Simulation summary

## trigonal SrMn2Sb2 (strontium manganese antimonide) (P-3m1), (0001) plane strained biaxially by +2%, remaining dimensions unchanged
r²SCAN+SOC results
remark: not the ground state
computed VBM–CBM gap: 0.00 eV

## monoclinic PbSnSSe (P2/m), uniaxially strained by -1.5% along [100], zero transverse strain
GAM results
remark: without LO-TO splitting
top zone-centre optical mode: 186 1/cm

## RbScSbH (P3m1)
HSEsol results
computed VBM–CBM gap: 2.42 eV

## rhombohedral Rb2Cs2HgP2 (rubidium cesium mercury phosphide) (R-3m)
BLYP results
average volume per atom: 46.2 Å³/atom

## monoclinic ordered MgHf0.5Zr0.5N2 (P2/m)
PBEsol results
computed VBM–CBM gap: 1.09 eV

## PbCd2Se3 (Imm2), on the lattice of PbCd2S3
r2SCAN results
mean nearest-neighbour distance: 2.597 Å
mean radius of the first coordination shell around the selenium site: 2.609 Å

## MgYAuGa (F-43m)
PET-MAD-S 1.6 (machine-learned potential) results
v_L (polycrystal): 3.434 km s⁻¹
transverse wave speed c_T in a polycrystalline solid: 1.420 km s⁻¹
θ_D from elastic constants: 174.8 K

## Al3PAs2 (I-4m2), at 1 GPa
r2SCAN results
lowest optical phonon frequency at Γ (imaginary shown as negative): 99.17 1/cm
average lattice thermal conductivity at room temperature: 59.84 W/mK
κ_ph(300 K) perpendicular to the c axis: 65.71 W/mK
direction-averaged lattice contribution to the thermal conductivity at room temperature with every element isotopically pure: 59.84 W/mK